DFT results

crystal & symmetry & case & theory & remark & result & experiment \\
\hline
Cu2GeTe3 & P1 & neutral Te-on-Ge antisite (site 3 of 4), 24-atom cell & mBEEF & - & N(E) within ~0.4 eV of E$_F$ 0.367 states/eV per atom & - \\
Rh3Pt5 & I4/mmm & neutral Rh vacancy (next to 10 Pt and 2 Rh), 32-atom cell & DFT (r2SCAN) & - & N(E) within ~0.4 eV of E$_F$ 1.518 states/eV per atom & - \\
tetragonal Al2 Ru3 Ta1 Ti4 & P4mm, No. 99 & neutral Al vacancy (next to 4 Al, 2 Ru and 8 Ti), 40-atom host supercell & BEEF-vdW & - & N(E) within ~0.4 eV of E$_F$ 0.843 states/eV per atom & - \\
orthorhombic C1 P1 Ru2 Sc1 & Cmcm, No. 63 & - & DFT (r2SCAN) & - & V/N 13.8 A^3/atom & - \\
(100)-oriented tetragonal Hf1 In1 Pt1 Rh1 surface & I$\bar{4}$m2, No. 119 & 6.3 Å thick film & HSEsol+SOC & - & vacuum work function 4.29 eV & - \\
triclinic Br16 Ca3 Ge3 Na6 Se2 & P1, No. 1 & mid pair & DFT (LDA) & - & theoretical largest energy gap near the Fermi level 1.492 eV; theoretical energy separation between the highest filled and lowest empty states 1.492 eV & - \\
(100)-oriented tetragonal Co1 Ni2 Zn1 surface & I4/mmm, No. 139 & 3.5 Å thick film & HSE12 & - & theoretical band gap 0.00 eV & - \\
Al1 Y4 Zn1 & - & slab model of the (101) surface, ≈10-Å-thick layer & DFT (PBEsol) & - & vacuum work function 2.97 eV & - \\
monoclinic Al2 Cl8 V1 & C2/c, No. 15 & neutral He interstitial defect, 44-atom host supercell & rVV10 & - & total magnetic moment per cell 12 μB; largest local spin magnetic moment μ$_{spin}$ 2.549 μB & - \\
Y8As3Te4S & R-3m & neutral Y vacancy (next to 2 As, 1 S and 3 Te), 32-atom cell & DFT (r2SCAN) & - & N(E) within ~0.4 eV of E$_F$ 0.341 states/eV per atom & - \\
triclinic S1 Sc1 Se1 & P$\bar{1}$, No. 2 & - & AM05 & doubtful: it includes the strain energy of another functional's geometry & heat of formation -1.55 eV atom⁻¹ & - \\
(11$\bar{2}$0)-oriented rhombohedral Ru3 Sb2 Ti2 surface & R3m, No. 160 & 4.4 Å thick film & hybrid DFT (HSE06) & - & theoretical band gap 0.59 eV & - \\
tetragonal Al3 Mo1 Sc4 & I4/mmm, No. 139 & Ti at the Sc position, x_Ti = 12.5% & DFT (r2SCAN) & - & length of lattice vector a 4.722 Å; lattice constant c 13.39 Å; doped-site bond distance d$_{avg}$, averaged over the 14 nearest neighbours 3.030 Å; volumetric strain based on volume per atom -2.224 % & - \\
Au1 Se3 Sr1 Y1 & - & slab model of the (010) surface, slab thickness of about 8 Å, indexed in the ordered cell, Se atoms nearest the surface replaced with Te & DFT (PBEsol) & - & mean nearest-neighbour distance 2.714 Å; vertical distance between the top and bottom atoms 7.668 Å; nearest-neighbour distance from a substitution site to the rest of the slab 2.867 Å & - \\
orthorhombic Ge1 Na1 Si5 & Cmc2$_1$, No. 36 & - & DFT (r2SCAN) & - & heat of formation 0.05 eV atom⁻¹ & - \\
(100)-oriented tetragonal Mn3 Ni1 surface & I4/mmm, No. 139 & 3.5 Å thick film & DFT (PBEsol) & - & magnetic moment per atom 3.14 Bohr magnetons per atom & - \\
(001)-oriented tetragonal Ag8 Al1 surface & I4/mmm, No. 139 & 6.1 Å thick film & DFT (PBEsol) & - & specific surface energy 1.14 J m⁻² & - \\
PrNi4Cd & F-43m & neutral Pr-on-Cd antisite, 24-atom cell, from the pure elements & PET-OMat-S (machine-learned potential) & - & formation energy -0.15 eV & - \\
La2 Se5 Sn1 & - & slab model of the (100) surface, slab thickness of about 12 Å, indexed in the ordered cell, Se atoms nearest the surface replaced with Te & DFT (r2SCAN) & - & N(E) within ~0.2 eV of E$_F$ 0.103 states/eV per atom & - \\
(100)-oriented tetragonal Ga2 Ir1 La1 Ru1 surface & I$\bar{4}$m2, No. 119 & 4.4 Å thick film & DFT (PBEsol) & - & N(E) within ~0.2 eV of E$_F$ 0.750 states/eV per atom & - \\
NiOsAl4B4 & P4/m & - & PET-OMat-S (machine-learned potential) & - & isotropic aggregate V$_S$ 4.271 km s⁻¹; θ$_D$ from elastic constants 651.7 K & - \\
cubic Ga2 N1 V3 & P4$_1$32, No. 213 & P at the N position, 1 out of 4 & DFT (r2SCAN) & - & energy of substitution 1.60 eV & - \\
Pt3AgCu8 & C2/m & (001) surface, 19.2 Å film & r2SCAN+rVV10 & - & N(E) within ~0.2 eV of E$_F$ 0.332 states/eV per atom & - \\
Mo2 Nb1 Se4 Te2 & - & neutral Mo vacancy (next to 6 Se) in a sheet, 27-atom host supercell & hybrid DFT (HSE06) & - & vacuum work function 5.21 eV & - \\
AlB2-type MgB$_2$ & - & - & DFT (r2SCAN) & - & length of lattice vector a 3.071 Å; lattice constant c 3.502 Å & a = 3.083, c = 3.521 Å (AlB2 type) \\
PbCdBr2I2 & C2/m & sheet, 4 layers & PBEsol+D3(BJ) & - & average electron effective mass 0.38 m_e & - \\
cubic Cu3 Pt1 & Pm$\bar{3}$m, No. 221 & Bi at the Pt position, 1 out of 8 & PET-MAD-S 1.6 (machine-learned potential) & - & energy of substitution 2.07 eV & - \\
SrS3 & Aea2 & (010) surface, 12.1 Å film & hybrid DFT (HSE06) & - & specific surface energy 0.26 J m⁻² & - \\
(100)-oriented tetragonal La1 Sb2 Ti1 surface & P4/nmm, No. 129 & 12.7 Å thick film & r2SCAN+SOC & - & vacuum work function 3.71 eV & - \\
tetragonal Al3 V2 & P4/m, No. 83 & In at the Al position (next to 6 Al and 6 V), 1 out of 18 & DFT (r2SCAN) & - & energy of substitution 1.11 eV & - \\
rhombohedral BaTiO$_3$ & - & Cr at the Ti position, x_Cr = 11.1% & DFT (PBEsol) & - & total magnetic moment per cell 2 μB; largest local spin magnetic moment μ$_{spin}$ 1.605 μB & - \\
tetragonal Pd3 Ti1 Zn2 & P4/mmm, No. 123 & - & optPBE-vdW & - & N(E) within ~0.4 eV of E$_F$ 0.551 states/eV per atom; spin polarization near the Fermi level 2.57 %; largest local spin magnetic moment μ$_{spin}$ 0.370 μB & - \\